otherwise H-terminated Si(001)-(2×1), reaction SiH3* + H* → SiH2* + H2(g) (elimination from an adsorbed fragment; the group's H leaves with the other site's H, and its Si atom bonds to that site) at neighbouring atoms of two dimers in one row (Si-SiH3 and Si-H), surface supercell of 2.36 nm²
functional: transition-state theory on HSE06-D3(BJ)//r²SCAN+rVV10
remark: not checked against measurements
log k (base 10, s⁻¹), 400 °C: -10.2
log k (base 10, s⁻¹), 600 °C: -4.9
log k (base 10, s⁻¹), 800 °C: -1.6
log k (base 10, s⁻¹), 1000 °C: 0.7